Computed values

- monoclinic Ba$_{3}$CaPb$_{2}$O$_{8}$ [No. 6]: DD-r2SCANH with spin-orbit coupling E$_{g}$^dir − E$_{g}$ (DD-r2SCANH) 0.13 eV
- BiScO4 [Cmmm]: DD-r2SCANH with spin-orbit coupling E$_{g}$^dir − E$_{g}$ (DD-r2SCANH) 0.00 eV
- rhombohedral RbYS$_{2}$ [No. 166]: DD-r2SCANH with spin-orbit coupling E$_{g}$^dir − E$_{g}$ (DD-r2SCANH) 0.74 eV
- tetragonal LiGaSnSe$_{4}$ [No. 82]: DD-r2SCANH with spin-orbit coupling E$_{g}$^dir − E$_{g}$ (DD-r2SCANH) 0.00 eV
- monoclinic AgCdInSe$_{3}$ [No. 8]: DD-r2SCANH with spin-orbit coupling E$_{g}$^dir − E$_{g}$ (DD-r2SCANH) 0.00 eV
- GaAl2N3 [Cm]: DD-r2SCANH with spin-orbit coupling E$_{g}$^dir − E$_{g}$ (DD-r2SCANH) 0.00 eV
- orthorhombic LaScO$_{3}$ [No. 62]: DD-r2SCANH with spin-orbit coupling E$_{g}$^dir − E$_{g}$ (DD-r2SCANH) 0.00 eV
- tetragonal SrCu$_{2}$O$_{2}$ [No. 141]: DD-r2SCANH with spin-orbit coupling E$_{g}$^dir − E$_{g}$ (DD-r2SCANH) 0.00 eV
- monoclinic AcSnSe$_{3}$ [No. 14]: DD-r2SCANH with spin-orbit coupling E$_{g}$^dir − E$_{g}$ (DD-r2SCANH) 0.26 eV
- monoclinic HgTeSe$_{2}$ [No. 12]: DD-r2SCANH with spin-orbit coupling E$_{g}$^dir − E$_{g}$ (DD-r2SCANH) 0.25 eV
- CaZnSi2As4 [I-4]: DD-r2SCANH with spin-orbit coupling E$_{g}$^dir − E$_{g}$ (DD-r2SCANH) 0.00 eV
- monoclinic MgZn$_{2}$Te$_{3}$ [No. 9]: DD-r2SCANH with spin-orbit coupling E$_{g}$^dir − E$_{g}$ (DD-r2SCANH) 0.00 eV
- monoclinic Ag$_{2}$BiGa$_{2}$Al$_{7}$S$_{16}$ [No. 5]: DD-r2SCANH with spin-orbit coupling E$_{g}$^dir − E$_{g}$ (DD-r2SCANH) 0.43 eV
- Li2ZnSnS4 [I-4]: DD-r2SCANH with spin-orbit coupling E$_{g}$^dir − E$_{g}$ (DD-r2SCANH) 0.00 eV
- monoclinic PdSO$_{4}$ [No. 15]: DD-r2SCANH with spin-orbit coupling E$_{g}$^dir − E$_{g}$ (DD-r2SCANH) 0.01 eV
- triclinic LaCuW$_{2}$O$_{8}$ [No. 2]: DD-r2SCANH with spin-orbit coupling E$_{g}$^dir − E$_{g}$ (DD-r2SCANH) 0.03 eV
- tetragonal Ga$_{2}$GeS [No. 122]: DD-r2SCANH with spin-orbit coupling E$_{g}$^dir − E$_{g}$ (DD-r2SCANH) 0.00 eV
- ZrO2 [Pca21]: DD-r2SCANH with spin-orbit coupling E$_{g}$^dir − E$_{g}$ (DD-r2SCANH) 0.15 eV
- orthorhombic Cs$_{2}$HfO$_{3}$ [No. 36]: DD-r2SCANH with spin-orbit coupling E$_{g}$^dir − E$_{g}$ (DD-r2SCANH) 0.10 eV
- TiAs2O7 [C2/c]: DD-r2SCANH with spin-orbit coupling E$_{g}$^dir − E$_{g}$ (DD-r2SCANH) 0.22 eV
- trigonal LuCuS$_{2}$ [No. 156]: DD-r2SCANH with spin-orbit coupling E$_{g}$^dir − E$_{g}$ (DD-r2SCANH) 0.63 eV
- monoclinic Zn$_{3}$Ta$_{2}$O$_{8}$ [No. 15]: DD-r2SCANH with spin-orbit coupling E$_{g}$^dir − E$_{g}$ (DD-r2SCANH) 0.00 eV
- triclinic LiMoS$_{2}$ [No. 2]: DD-r2SCANH with spin-orbit coupling E$_{g}$^dir − E$_{g}$ (DD-r2SCANH) 0.01 eV
- orthorhombic FeSi$_{2}$: DD-r2SCANH E$_{g}$^dir − E$_{g}$ (DD-r2SCANH) 0.07 eV
- orthorhombic KCuO$_{2}$ [No. 63]: DD-r2SCANH with spin-orbit coupling E$_{g}$^dir − E$_{g}$ (DD-r2SCANH) 0.37 eV
- chalcopyrite AgGaSe$_{2}$ [No. 122]: DD-r2SCANH with spin-orbit coupling E$_{g}$^dir − E$_{g}$ (DD-r2SCANH) 0.00 eV
- Ba2InGaO5 [Imma]: DD-r2SCANH with spin-orbit coupling E$_{g}$^dir − E$_{g}$ (DD-r2SCANH) 0.00 eV
- monoclinic BaY$_{2}$F$_{8}$ [No. 12]: DD-r2SCANH with spin-orbit coupling E$_{g}$^dir − E$_{g}$ (DD-r2SCANH) 0.06 eV
- rhombohedral Ca$_{3}$MoO$_{6}$ [No. 148]: DD-r2SCANH with spin-orbit coupling E$_{g}$^dir − E$_{g}$ (DD-r2SCANH) 0.00 eV
- orthorhombic Al$_{2}$Mo$_{3}$O$_{12}$ [No. 60]: DD-r2SCANH with spin-orbit coupling E$_{g}$^dir − E$_{g}$ (DD-r2SCANH) 0.05 eV
- monoclinic SrSnO$_{2}$ [No. 11]: DD-r2SCANH with spin-orbit coupling E$_{g}$^dir − E$_{g}$ (DD-r2SCANH) 0.33 eV
- monoclinic Ag$_{2}$HgSiTe$_{3}$S [No. 8]: DD-r2SCANH with spin-orbit coupling E$_{g}$^dir − E$_{g}$ (DD-r2SCANH) 0.00 eV